Simulation summary

Compound, Space group, Case, Theory, Remark, Result
Zn4InGaO7, P63/mmc, -, "r²SCAN+rVV10 with independent particles and HSE06's gap, at 589 nm", -, optical birefringence at λ = 589 nm (provided ħω is below the direct bandgap) 0.007; refractive index at 589 nm (for photon energies below the direct gap) 1.99
Zr3Te4S2, P3m1, -, r²SCAN+D4, -, magnetic moment 0.0 μB per atom
MgCo2P2, I4/mmm, -, r2SCAN, the magnetic order is undecided, magnetic moment 0.0 μB per atom
PdCu2Al6, P-62m, -, r2SCAN, -, magnetic moment 0.0 μB per atom
CaInBr3, Cmcm, -, r²SCAN+rVV10, -, magnetic moment 0.0 μB per atom
CsRhPt3P2, P4/nmm, -, r2SCAN, -, mean atomic volume 20 Å³/atom
BaCu4Te3, Cmcm, -, HSE06, -, calculated band gap E_g 0.2 eV
NaCrGeS4, Pm, -, r2SCAN, or more, highest hole effective mass in any crystal direction 50 m_e
Li3CaMg2Ge3, P-4m2, -, r2SCAN, -, magnetic moment 0.0 μB per atom
HgBr2, Pbcn, -, r²SCAN+rVV10, -, magnetic moment 0.0 μB per atom
PbPo, Fm-3m, temperature: 300, r²SCAN+rVV10, -, "largest principal value of the r2SCAN BTE lattice thermal conductivity tensor at room temperature 1.77 W/m·K; Tr(κ_L)/3 of the isotopically pure material at room temperature (BTE, r2SCAN functional) 1.77 W/m·K; τ_4ph⁻¹/τ_tot⁻¹ for heat-carrying modes (r2SCAN-BTE, T = 300 K) 21 %; phonon mean free path at 50% cumulative lattice thermal conductivity at room temperature (BTE, r2SCAN) 5.5 nm; BTE-calculated LTC along the a axis at room temperature using r2SCAN 1.77 W/m·K; lattice contribution to the thermal conductivity along b at room temperature (Boltzmann transport, r2SCAN meta-GGA) 1.77 W/m·K"
KAgY2S4, R-3m, -, r2SCAN, -, highest hole effective mass in any crystal direction 6.14 m_e; energy separation to the next band at the valence band maximum 0.00 eV; complexity factor N_v*K* for holes 2.6
LuI2Br, C2, -, r²SCAN+rVV10, -, "highest hole effective mass in any crystal direction 4.62 m_e; energy separation to the next band at the valence band maximum 0.13 eV; minimum energy separation to the next conduction band for states near the CBM 0.33 eV; minimum splitting between the top two valence bands near the VBM 0.07 eV; larger of the average electron and hole effective masses 1.30 m_e; mean effective mass ratio max(m_e*, m_h*)/min(m_e*, m_h*) 1.64"
Tl4OBr2, P21/m, -, r2SCAN, -, E_f -0.8 eV/atom
Tb6MgO6Cl8, P-3m1, temperature: 300, r²SCAN+rVV10, -, "largest principal value of the r2SCAN BTE lattice thermal conductivity tensor at room temperature 15.64 W/m·K; Tr(κ_L)/3 of the isotopically pure material at room temperature (BTE, r2SCAN functional) 10.74 W/m·K; τ_4ph⁻¹/τ_tot⁻¹ for heat-carrying modes (r2SCAN-BTE, T = 300 K) 5 %; phonon mean free path at 50% cumulative lattice thermal conductivity at room temperature (BTE, r2SCAN) 42.0 nm"
LuAg2, I4/mmm, -, r2SCAN, -, magnetic moment 0.0 μB per atom